First-principles data

Formula, System, Method, Remark, Q_Bader of Ni (ground state) [e], "QTAIM charge of Ni in the presence of the core hole, including the hole's charge [e]"
"bare (010) surface of NiSi (space group Pnma, b < a and b < c)", "surface Ni atom (bonded to 4 Si, and to C and Al of the adsorbate; 0.3 Å above the adsorbate-free surface's top heavy atom) beside intact adsorbed AlMe3, coverage 0.89 × 10¹⁴ cm⁻²", r²SCAN on r²SCAN+rVV10 geometries, "the thin slab distorts; the surface is metastable, as it has a lower form; at best metastable, as a reacted form is lower", -0.55, -0.12
bare NiAl(110), "surface Ni atom (bonded to 6 Al and 4 Ni, and to S of the adsorbate; level with the adsorbate-free surface's top heavy atom) beside intact adsorbed EtSH, coverage 1.08 per nm²", r²SCAN on r²SCAN+rVV10 geometries, -, -1.22, -0.48